Compound & Symmetry & System & Method & Remark & Result \\
\hline
rhombohedral LiTaO$_{3}$ (lithium tantalum oxide) & No. 161 & structure type LiNbO$_{3}$, tensile axis ∥ [10$\bar{1}$1], other σ$_{ij}$ = 0 & RPBE & the structure may change to another form before the highest stress & true stress at 7.5% elongation 7.20 GPa; true stress at 8.8% elongation 7.27 GPa; true stress at 10% elongation 7.62 GPa; true stress at 12.5% elongation 8.64 GPa \\
fluorinated monoclinic HfO$_{2}$($\bar{1}$11) surface at a F coverage of 18.3 nm⁻² & - & ligand transfer F* + BBr3 → Br* + BFBr2, which hands Br to a top Hf atom (originally bonded to 5 F and 3 O), surface unit cell of 1.31 nm² & RPBE//r²SCAN+rVV10 & r2SCAN+rVV10 missed its lab check on barriers; a lower path may exist; a surface atom is also pulled from its site; the starting site has a lower form; the surface is metastable, as it has a lower form & activation barrier relative to the adsorbed state 0.49 eV; saddle-point energy relative to the separated reactants 0.79 eV; energy barrier of the back reaction from the adsorbed products 1.05 eV \\
amorphous oxide with a metal composition of In:Ga:Zn = 4:1:1 & - & O atom (bonded to 1 In and 2 Ga; to 2 In and 2 Ga without the defect; 2.77 Å from the defect) at an O vacancy (charge +2; the missing O was bonded to 2 In and 2 Ga; nearest metals Ga at 2.2 Å, In at 2.3 Å, In at 2.5 Å, Ga at 2.8 Å and Zn at 3.3 Å) & DFT (r2SCAN) & not checked against measurements; a learned potential made the glass; includes a lasting rearrangement of the glass; without the cell's charged background, about 0.2 eV higher per unit of positive charge; with the core hole its sign may differ & O 1s BE shift (initial state only) vs. mean O BE of the defect-free film -0.02 eV; initial-state oxygen 1s core-electron binding energy minus that of the same atom without the defect -0.71 eV \\
cubic TiN (titanium nitride) & No. 225 & Ar at an interstitial site, Ar kicks one N atom off its site and occupies it, Ar pressure of 1 bar, assuming no compound formation & RPBE on rescaled r²SCAN geometries & not checked against measurements; the small cell strains the interstitial, raising its energy & log10 of the argon solubility (atoms per host atom) at 100 °C -198.6; log10 of the argon solubility (atoms per host atom) at 400 °C -112.7; log10 of the argon solubility (atoms per host atom) at 800 °C -72.9 \\
gaseous TaHCl2⁻ & - & quartet, anion of: dichlorohydridotantalum & ωB97X-D3(BJ) & a ground state's spin is unsure & Ta Hirshfeld charge -0.04 e; H Hirshfeld charge -0.22 e; Hirshfeld atomic charge of each Cl -0.37 e; integrated spin density on the Ta atom (Hirshfeld partitioning) 2.73; integrated spin density on the H atom (Hirshfeld partitioning) 0.05; Hirshfeld spin population per Cl atom 0.11 \\
bare ruthenium (0001) substrate & - & band of the C-C stretch of CH3 bonded to C (mixed with the rock of CH3 bonded to C; skeletal bend at S bonded to C and three Ru; one mode per cell) at the reacting site after the step EtSH → SEt* + H* (EtSH dissociates at a bond to H), 1.0 nm² supercell & rev-vdW-DF2 & such values missed their lab check in r2SCAN+rVV10; the product may have lower forms & harmonic vibrational wavenumber ν̃ 1027 cm⁻¹ \\
amorphous In-Ga oxide (In:Ga = 1:2) & - & Ga atom (bonded to 4 O; 3.37 Å from the defect) at an O vacancy (charge +2; the missing O was bonded to 2 In and 1 Ga; nearest metals Ga at 2.1 Å, In at 2.4 Å, In at 2.7 Å, Ga at 3.0 Å and Ga at 3.4 Å) & DFT (r2SCAN) & not checked against measurements; a learned potential made the glass; without the cell's charged background, about 0.2 eV higher per unit of positive charge; with the core hole its sign may differ & Ga 1s BE shift (initial state only) vs. mean Ga BE of the defect-free film 0.54 eV; initial-state gallium 1s core-electron binding energy minus that of the same atom without the defect 0.28 eV \\
V3B2 & P4/mbm & r2SCAN structure & r²SCAN + Boltzmann transport with a constant mean free path & this method missed its lab check & ordinary Hall effect (OHE) coefficient in a weak a-axis magnetic field at 295 K (negative for electrons) 2.67 ×10⁻¹⁰ m³/C; ordinary weak-field Hall coefficient at 295 K with the field along the c axis (negative for electron-like carriers) 2.76 ×10⁻¹⁰ m³/C; directionally averaged low-field Hall coefficient R$_{0}$ at T = 295 K 2.70 ×10⁻¹⁰ m³/C \\
low-density non-crystalline InGaZnO$_{4}$ (mass density 4.75 g/cm³) & - & O atom (bonded to 2 In and 1 Ga; 2.78 Å from the defect) at an O vacancy holding one H (charge -1; as H on metal; the missing O was bonded to 2 Ga and 1 Zn; nearest metals Zn at 1.7 Å, Ga at 1.7 Å, Ga at 2.9 Å, Ga at 3.5 Å and In at 3.8 Å) & LAK on r²SCAN geometries & such values missed their lab check; a learned potential made the glass; metals trap two of the electrons, and in HSE06 such forms are almost never as stable as charge +1 & nuclear quadrupole coupling constant C_Q of ¹⁷O 4.32 MHz \\
Si(110) covered with hydrogen except at the reacting site & - & band of the bend of SiH bonded to three Si (4 modes per cell) at the reacting site after the step SiH2Cl* → SiH* + HCl(g) (at two bonded surface atoms (Si-SiH2Cl and Si-H)), 1.3 nm² supercell & rev-vdW-DF2 & not checked against measurements; the product may have lower forms & IR intensity per cell from the dynamic dipole normal to the surface 1.4 km/mol \\
isolated neutral Cd–Ba atom pair & - & collision: head-on, energy: CM frame, electronic state: lowest found & scalar-relativistic CCSD(T) & not checked against measurements & minimum interatomic separation R$_{min}$ in a collision at 1000 eV 0.736 Å \\
Hf$_{0.5}$Zr$_{0.5}$O$_{2}$ in the tetragonal P42/nmc phase with 6.25% titanium substitution on the cation sublattice & - & coherent with the (111) plane of the polar phase at -3% biaxial strain, in its own most stable orientation, one SQS supercell (Hf$_{15}$Zr$_{15}$Ti$_{2}$O$_{64}$) & r²SCAN+rVV10 & the tetragonal cell is distorted, and is tetragonal only on average & ⟨Z*⟩ of Ti 5.11 e; ⟨Z*⟩ of Hf 5.13 e; ⟨Z*⟩ of Zr 5.23 e; ⟨Z*⟩ of O -2.59 e \\